Simulation summary

compound  functional  remark  result
Al0.75Ga0.25As0.1875Sb0.8125/GaSb on GaSb(110)  HSE06 + spin-orbit coupling  -  electron barrier from Al0.75Ga0.25As0.1875Sb0.8125 into GaSb -0.399 eV; hole barrier from Al0.75Ga0.25As0.1875Sb0.8125 into GaSb -0.419 eV; calculated bandgap of Al0.75Ga0.25As0.1875Sb0.8125 1.411 eV; calculated bandgap of GaSb 0.593 eV
CdxMg1−xS (x = 0.0625)/Hg0.1875Zn0.8125S0.5Se0.5, strained to ZnSe (001)  HSE06 + spin-orbit coupling  -  electron barrier from Cd0.0625Mg0.9375S into Hg0.1875Zn0.8125S0.5Se0.5 -0.869 eV; hole barrier from Cd0.0625Mg0.9375S into Hg0.1875Zn0.8125S0.5Se0.5 -1.393 eV; calculated bandgap of Cd0.0625Mg0.9375S 4.285 eV; calculated bandgap of Hg0.1875Zn0.8125S0.5Se0.5 2.023 eV
GaSb/In0.0625Ga0.9375As0.3125Sb0.6875, strained to InAs (001)  HSE06 + spin-orbit coupling  -  electron barrier from GaSb into In0.0625Ga0.9375As0.3125Sb0.6875 -0.331 eV; hole barrier from GaSb into In0.0625Ga0.9375As0.3125Sb0.6875 0.062 eV; calculated bandgap of GaSb 0.610 eV; calculated bandgap of In0.0625Ga0.9375As0.3125Sb0.6875 0.341 eV
InAs0.5625P0.4375/In0.875Ga0.125As on InP(001)  HSE06 + spin-orbit coupling  -  electron barrier from InAs0.5625P0.4375 into In0.875Ga0.125As -0.200 eV; hole barrier from InAs0.5625P0.4375 into In0.875Ga0.125As -0.198 eV; calculated bandgap of InAs0.5625P0.4375 0.767 eV; calculated bandgap of In0.875Ga0.125As 0.369 eV
GaAs/Al0.5Ga0.5As0.875P0.125, strained to GaAs (001)  HSE06 + spin-orbit coupling  -  electron barrier from GaAs into Al0.5Ga0.5As0.875P0.125 0.291 eV; hole barrier from GaAs into Al0.5Ga0.5As0.875P0.125 0.333 eV; calculated bandgap of GaAs 1.304 eV; calculated bandgap of Al0.5Ga0.5As0.875P0.125 1.928 eV
K0.5Na0.5Ta0.25Nb0.75O3/Ba0.5Pb0.5Ti0.75Ge0.25O3, strained to K0.5Na0.5Ta0.25Nb0.75O3 (001)  a dielectric-dependent hybrid + spin-orbit coupling  this method failed a lab check: barrier for electrons  electron barrier from K0.5Na0.5Ta0.25Nb0.75O3 into Ba0.5Pb0.5Ti0.75Ge0.25O3 0.370 eV
KNbO3/SrTiO3, strained to KNbO3 (001)  a dielectric-dependent hybrid + spin-orbit coupling  this method failed a lab check: barrier for electrons  electron barrier from KNbO3 into SrTiO3 0.635 eV
β-Al0.25In0.25Ga1.5O3/β-Al0.5In0.25Ga1.25O3, strained to β-Al0.5In0.25Ga1.25O3 (010)  a dielectric-dependent hybrid + spin-orbit coupling  -  electron barrier from β-Al0.25In0.25Ga1.5O3 into β-Al0.5In0.25Ga1.25O3 0.234 eV; calculated bandgap of β-Al0.25In0.25Ga1.5O3 4.974 eV; calculated bandgap of β-Al0.5In0.25Ga1.25O3 5.135 eV